Computed values

## orthorhombic RbAgUSe3 [Cmcm]
HSE results
electronic permittivity: 5.89
refractive index: 2.43
birefringence: 0.517
reflectance below the gap: 0.173
electronic polarisability: 25.2 Å³ per formula unit

## orthorhombic YAgSe2 [P2_12_12_1]
r²SCAN results
electronic permittivity: 7.61
ionic permittivity: 8.63
refractive index: 2.76
birefringence: 0.128
reflectance below the gap: 0.219
electronic polarisability: 16.4 Å³ per formula unit

## monoclinic TaMo2O8 [Cm]
HSE results
electronic permittivity: 4.09
refractive index: 2.02
birefringence: 0.213
reflectance below the gap: 0.114
electronic polarisability: 21.4 Å³ per formula unit

## tetragonal Sr2GdCu2NbO8 [I4/mcm]
r²SCAN and HSE06 results
remark: has imaginary modes
electronic permittivity: 4.78
refractive index: 2.19
birefringence: 0.158
reflectance below the gap: 0.138
electronic polarisability: 23.1 Å³ per formula unit
highest polar longitudinal frequency: 754 cm-1